At the transition-state theory on HSE06-D3(BJ)//r²SCAN+rVV10 level, the reaction SiH4(g) + H* → SiH3* + H2(g) (exchange with a surface group; the molecule's Si atom gives one of its own H atoms to the leaving group, and takes the surface's) at a surface Si atom on H-covered Si(001)-2×1, strained by +3.0% in its plane (2.51 nm² cell) (remark: not checked against measurements) shows a log₁₀ of the rate of crossing the barrier from the gas, per free site, in s⁻¹, at p = 1 Torr and T = 400 °C of -10.6, a log₁₀ of the rate of crossing the barrier from the gas, per free site, in s⁻¹, at p = 1 Torr and T = 600 °C of -7.0, a log₁₀ of the rate of crossing the barrier from the gas, per free site, in s⁻¹, at p = 1 Torr and T = 800 °C of -4.7, a log₁₀ of the rate of crossing the barrier from the gas, per free site, in s⁻¹, at p = 1 Torr and T = 1000 °C of -3.1, a log10 of the rate constant in s⁻¹ from the adsorbed state at 400 °C of -3.9 and a log10 of the rate constant in s⁻¹ from the adsorbed state at 600 °C of 0.0.